First-principles data

In5AlP2As4 in P3m1, titanium replacing indium (site 2 of 5), doped with 5% titanium
functional: HSE12s
calculated HOMO-LUMO energy gap ΔEHL: 1.031 eV
net spin magnetization integrated over the cell: 1 Bohr magnetons
largest local magnetic moment (spin contribution): 0.910 Bohr magnetons

PbPo in Fm-3m, neutral Pb vacancy, 32-atom cell
functional: DFT (LDA)
calculated HOMO-LUMO energy gap ΔEHL: 0.000 eV

ordered In0.5Ga0.5As in I-42m, lead replacing gallium (site 2 of 2), doped with 25% lead
functional: r2SCAN+rVV10
calculated HOMO-LUMO energy gap ΔEHL: 0.000 eV

BaTiNiP2 in I-4m2, Pd substituting for Ni, 1 in 5
functional: GAM
calculated HOMO-LUMO energy gap ΔEHL: 0.000 eV

In6P4AsSb in C2, neutral vacant phosphorus site (site 2 of 4), 36-atom supercell
functional: DFT (LDA)
calculated HOMO-LUMO energy gap ΔEHL: 0.000 eV

SrRu2O6 in P-31m, iridium replacing ruthenium, 1 of 6 replaced
functional: M08-HX
remark: doubtful
calculated HOMO-LUMO energy gap ΔEHL: 0.000 eV

BaVS2O8 in R-3, chromium replacing vanadium, 1 of 4 replaced
functional: DD-RSH-CAM
calculated HOMO-LUMO energy gap ΔEHL: 7.428 eV
net spin magnetization integrated over the cell: 13 Bohr magnetons
largest local magnetic moment (spin contribution): 3.488 Bohr magnetons

Cd5ZnS5Te in P3m1, neutral vacant sulfur site (site 2 of 5), 36-atom supercell
functional: DFT (LDA)
calculated HOMO-LUMO energy gap ΔEHL: 0.000 eV

Hf3Sn2S2Se8 in P-3m1, lead replacing tin, 1 of 6 replaced
functional: HSE06+D3(BJ)
calculated HOMO-LUMO energy gap ΔEHL: 0.542 eV

Hg2Zn4STe5 in P1, copper replacing zinc (site 4 of 4), 1 of 12 replaced
functional: DFT (LDA)
calculated HOMO-LUMO energy gap ΔEHL: 0.000 eV

CsRbCdHgSb2 in P3m1, Ga substituting for Hg, 1 in 4
functional: r2SCAN+D3(BJ)-ATM
remark: doubtful: the moment doesn't fit the electron count, so bands are partly filled on this k-mesh
calculated HOMO-LUMO energy gap ΔEHL: 0.000 eV

LiNbFeSn in F-43m, neutral Sn-on-Fe antisite, 32-atom cell
functional: r2SCAN+rVV10
remark: doubtful: the moment doesn't fit the electron count, so bands are partly filled on this k-mesh
calculated HOMO-LUMO energy gap ΔEHL: 0.000 eV

Ga2AlAsSe3 in Cm, mercury replacing aluminum, 1 of 6 replaced
functional: TM
calculated HOMO-LUMO energy gap ΔEHL: 0.000 eV

ordered Sc0.5Al0.5N in P2/m, neutral vacant scandium site (site 2 of 3), 32-atom supercell
functional: DD-r2SCANH
calculated HOMO-LUMO energy gap ΔEHL: 0.000 eV
net spin magnetization integrated over the cell: 3 Bohr magnetons
largest local magnetic moment (spin contribution): 0.651 Bohr magnetons

tetragonal HfO2, cobalt replacing hafnium, doped with 6.25% cobalt
functional: DFT-PBEsol
calculated HOMO-LUMO energy gap ΔEHL: 0.298 eV

ScAuO3 in Cmmm, Zn substituting for Au (site 2 of 2), 1 in 6
functional: LC-ωPBE
calculated HOMO-LUMO energy gap ΔEHL: 5.938 eV
net spin magnetization integrated over the cell: 1 Bohr magnetons
largest local magnetic moment (spin contribution): 0.258 Bohr magnetons

ordered Si0.5Ge0.25Sn0.25 in P-3m1, neutral vacant silicon site (next to 3 Ge and 1 Si), 32-atom supercell
functional: DFT-HSE06
calculated HOMO-LUMO energy gap ΔEHL: 0.116 eV

BaCu2O2 in I41/amd, lead replacing copper, 1 of 12 replaced
functional: DFT (LDA)
calculated HOMO-LUMO energy gap ΔEHL: 0.000 eV

PbSn5Se6 in C2/m, neutral fluorine at an interstitial site, 36-atom supercell
functional: DFT-PBEsol
calculated HOMO-LUMO energy gap ΔEHL: 0.000 eV

Mo4S4Se3Te in P1, As substituting for S (site 1 of 4), 1 in 8
functional: rVV10
remark: doubtful: it relaxed to a cell whose proportions differ from the given one's by over 8%
calculated HOMO-LUMO energy gap ΔEHL: 0.000 eV

Ga2AlAs2Sb in P3m1
functional: DFT-PBEsol
calculated HOMO-LUMO energy gap ΔEHL: 0.000 eV

Mg3Cd3Se4Te2 in P3m1, Sb substituting for Te (next to 4 Cd), 1 in 8
functional: DFT-HSE06
calculated HOMO-LUMO energy gap ΔEHL: 0.000 eV

Al6C3N2 in R-3m, phosphorus replacing carbon (4-fold site), 1 of 12 replaced
functional: DFT-HSE06
calculated HOMO-LUMO energy gap ΔEHL: 0.000 eV

SnSi13 in Imm2
functional: DFT-PBEsol
calculated HOMO-LUMO energy gap ΔEHL: 0.064 eV

ilmenite-type MgGeO3 in R-3, tin replacing magnesium, 1 of 8 replaced
functional: DD-r2SCANH
calculated HOMO-LUMO energy gap ΔEHL: 4.065 eV

Y2CoS2Te2O14 in P-1, hafnium replacing yttrium, 1 of 4 replaced
functional: DFT-HSE06
calculated HOMO-LUMO energy gap ΔEHL: 2.461 eV
net spin magnetization integrated over the cell: 5 Bohr magnetons
largest local magnetic moment (spin contribution): 2.688 Bohr magnetons

TiSn4S9Se in P1, neutral vacant sulfur site (site 6 of 9), 30-atom supercell
functional: optB86b-vdW
calculated HOMO-LUMO energy gap ΔEHL: 0.026 eV

Ba3Ti2MnO9 in P-3m1, neutral vacant barium site (site 2 of 2), 30-atom supercell
functional: DFT-r2SCAN
calculated HOMO-LUMO energy gap ΔEHL: 0.000 eV

OsClBr3 in Cc, neutral chlorine on the bromine site (site 2 of 3), 30-atom supercell
functional: r2SCAN+rVV10
calculated HOMO-LUMO energy gap ΔEHL: 0.122 eV

GaAl5N5P in Cm, neutral vacant nitrogen site (site 4 of 5), 36-atom supercell
functional: SOGGA
calculated HOMO-LUMO energy gap ΔEHL: 0.000 eV

YPd3Se4 in Pm-3n
functional: HISS
calculated HOMO-LUMO energy gap ΔEHL: 0.000 eV

B2 ScCo
functional: HSE12s
remark: doubtful: the moment doesn't fit the electron count, so bands are partly filled on this k-mesh
calculated HOMO-LUMO energy gap ΔEHL: 0.000 eV
largest local magnetic moment (spin contribution): 1.628 Bohr magnetons